Calculated properties

YIrO$_5$ (space group C2/c), P$_{\mathrm{O}}$ center (site 1 of 3), 1 in 20 | DFT-PBEsol | density of electronic states g(E) within roughly 0.4 eV on either side of the Fermi level 0.642 states/eV per atom
Ba3TiAl2O9 (space group P-3m1) | OFR2 (remark: doubtful: the average over energy may be far from the value at the Fermi level itself, and can even change the other way) | density of electronic states g(E) within roughly 0.4 eV on either side of the Fermi level 0.717 states/eV per atom
MnPd$_6$In (space group P4/mmm) | DFT-r2SCAN | density of electronic states g(E) within roughly 0.4 eV on either side of the Fermi level 0.738 states/eV per atom | spin polarisation of the electronic states near the Fermi level -8.22 % | largest atomic spin magnetic moment 4.229 Bohr magnetons
NbIr (space group P4/mmm), Al substituting for Ir, 1 in 16 | r²SCAN+SOC | density of electronic states g(E) within roughly 0.4 eV on either side of the Fermi level 0.744 states/eV per atom
YScSe$_2$ (space group R3m), neutral V$_{\mathrm{Se}}$ center (site 2 of 2), 28-atom cell | DFT-r2SCAN | density of electronic states g(E) within roughly 0.4 eV on either side of the Fermi level 0.466 states/eV per atom
RuO$_2$ (ruthenium oxide) (space group Pa$\bar{3}$), P$_{\mathrm{O}}$ center, 1 in 32 | DFT-PBEsol | density of electronic states g(E) within roughly 0.4 eV on either side of the Fermi level 0.581 states/eV per atom
famatinite Cu3SbS4 (space group I-42m), In substituting for Cu (site 2 of 2), 1 in 12 | DFT-PBEsol | density of electronic states g(E) within roughly 0.4 eV on either side of the Fermi level 0.375 states/eV per atom
MgHfCuZn (space group F$\bar{4}$3m), neutral V$_{\mathrm{Mg}}$ center, 32-atom cell | mBEEF | density of electronic states g(E) within roughly 0.4 eV on either side of the Fermi level 0.388 states/eV per atom
ordered PtSe$_{1.5}$Te$_{0.5}$ (space group P2/m), neutral V$_{\mathrm{Te}}$ center, 24-atom cell | DFT-r2SCAN | density of electronic states g(E) within roughly 0.4 eV on either side of the Fermi level 0.302 states/eV per atom
TiCoNiZn (space group I-4m2) | DFT-PBEsol | density of electronic states g(E) within roughly 0.4 eV on either side of the Fermi level 0.550 states/eV per atom
BaNb$_5$O$_8$ (space group P4/m), neutral V$_{\mathrm{Nb}}$ center (4-fold site), 28-atom cell | DFT-PBEsol | density of electronic states g(E) within roughly 0.4 eV on either side of the Fermi level 0.246 states/eV per atom
V2MoNi (space group P4/mmm) | r²SCAN+rVV10 | density of electronic states g(E) within roughly 0.4 eV on either side of the Fermi level 1.158 states/eV per atom